Computed values

r2SCAN+rVV10 run on P-3m1 SrMg2N2(10-11) on P63/mmc WSe2(0001), fit 2 finished: work of separation = 0.473 J/m^2, closest atomic contact across the interface = 2.86 Å, interface dipole Δ = -0.978 eV
r2SCAN+rVV10 run on R32 Ni3Se2(01-12) on Fm-3m MnO(100) (remark: this method failed a lab check: work of separation) finished: work of separation = 0.519 J/m^2